According to r2SCAN+rVV10, an F atom (bonded to Al and Ru of the surface) of reacted MoF6 (split into F5Mo (on Al and Ru) and F (on Al and Ru)) on pristine RuAl(110) (coverage 1.00 per nm²) (remark: other products may be lower) has a F(adsorbate)-Al(surface) bond distance of 1.76 Å, a F(adsorbate)-Ru(surface) bond distance of 2.41 Å and a Δz above the uppermost heavy atom of the adsorbate-free surface of 1.4 Å.
According to r2SCAN+rVV10, a surface F atom (bonded to Al; accepting an H bond from F; 0.4 Å above the adsorbate-free surface's top heavy atom) beside intact adsorbed HF on amorphous Al₂O₃ surface at a coverage of 7.2 F atoms per nm² (coverage 0.90 per nm²) (remark: one small patch, and a learned potential made the glass; the surface is metastable, as it has a lower form; at best metastable, as a reacted form is lower; a bond of the surface opens) has a F-Al bond distance of 1.73 Å and a d(H···A) of the H-bond accepted from F of 1.38 Å.